| Compound | System | Method | Remark | E_vac − E_CBM [eV] |
|---|---|---|---|---|
| Ge2SeTe | sheet, +2% in-plane uniaxial strain perpendicular to the shortest lattice vector, other dimensions fixed | PBE0@PBE | - | 3.08 |
| AuBr | sheet | TPSS | - | 3.30 |
| LaLuGeI2 | sheet, biaxial in-plane strain ε = -1.2% | HSE06@PBE | doubtful | 4.04 |
| HfSe2 | sheet | DFT (PBE) | - | 4.94 |
| GeBi2S2Te2 | sheet, uniaxial strain ε_yy = +1.6%, y in-plane and ⊥ shortest lattice vector | hybrid DFT (HSE06) | doubtful | 4.73 |
| MoSTe | sheet | DFT (LDA) | doubtful | 3.51 |
| ZnHgBr4 | sheet, biaxial in-plane strain ε = +2.4% | DFT (PBE) | - | 4.97 |
| TeI | sheet | PBE+D3 | - | 4.32 |
| SnSe2 | sheet | DFT (LDA) | - | 5.43 |
| TiSnS4 | sheet | DFT (PBE) | - | 6.33 |
| ZnBi2S4 | sheet | DFT (r2SCAN) | - | 4.64 |
| HfZrTiSe6 | sheet | WC | - | 5.30 |
| Bi4Sb2Te9 | sheet, biaxial in-plane strain ε = -1% | PBE+D3 | doubtful | 4.14 |
| GaTe | sheet | SCAN | - | 3.73 |
| InScSTe2 | sheet | DFT (PBEsol) | doubtful | 4.68 |
| WSeTe | sheet | PW91 | doubtful | 3.26 |
| W2S3Se | sheet, +3% uniaxial strain along a shortest lattice vector | DFT (LDA) | doubtful | 3.88 |
| VOCl | sheet | PBE+U | - | 4.75 |
| RuTiCl6 | sheet | AM05 | - | 4.82 |
| MoS2 | sheet | DFT (r2SCAN) | - | 4.39 |
| GeCrTe3 | sheet | hybrid DFT (HSE06) | - | 4.29 |
| HfZrSe3Te | sheet, biaxial in-plane strain ε = -0.5% | DFT (r2SCAN) | - | 4.99 |
| In2TeSe | sheet | HSE06@PBE | doubtful | 3.99 |
| TaInPCl | sheet, +3% biaxial strain in its plane | DFT (LDA) | doubtful | 4.28 |
| Mo2SSe3 | sheet | DFT (PBEsol) | doubtful | 4.06 |
| BiSbTe3 | sheet, biaxial in-plane strain ε = +6% | DFT (LDA) | - | 5.41 |
| Ba3ICl5 | sheet | DFT (PBEsol) | doubtful | 2.17 |
| Bi2SeTe2 | sheet | DFT (PBEsol) | doubtful | 4.84 |
| CdF2 | sheet, biaxial in-plane strain ε = +3% | DFT (r2SCAN) | - | 4.41 |
| InGa5Te6 | sheet | DFT (PBEsol) | - | 3.59 |
| Bi2Te3 | sheet, biaxial in-plane strain ε = +0.75% | DFT (r2SCAN) | - | 4.51 |
| BiInSe2Te | sheet, +1% biaxial strain in its plane | DFT (PBEsol) | doubtful | 4.91 |